crystal & space group & method & formation energy per atom [eV/atom] \\
\hline
Si3BAs5 & C2/m & DFT-r2SCAN & -0.04 \\
Cs2CdTiMo4O16 & P-1 & DFT-r2SCAN & -2.28 \\
titanium tungsten oxide (Ti4WO11) & C2 & DFT-HSE06 & -2.92 \\
calcium tantalum oxide (CaTa3O6) & Immm & DFT-r2SCAN & -2.94 \\
hafnium carbide (Hf3C2) & P-3m1 & r2SCAN+D4 & -0.89 \\
hafnium ruthenium phosphide (HfRuP8) & P-31c & DFT-r2SCAN & -0.49 \\
Ag4Sn & P21/m & r2SCAN+rVV10 & 0.00 \\
RaSi4O9 & P321 & DFT-HSE06 & -2.93 \\
nickel molybdenum oxide (Ni3Mo2O6) & C2/m & r2SCAN+U & -1.47 \\
K-Ni-Pb compound KNiPb4 & I4/mcm & DFT-r2SCAN & -0.07 \\
lanthanum dysprosium germanide (La2Dy3Ge4) & P21/c & DFT-r2SCAN & -1.02 \\
GaAlTeO6 & P-421m & DFT-HSE06 & -1.87 \\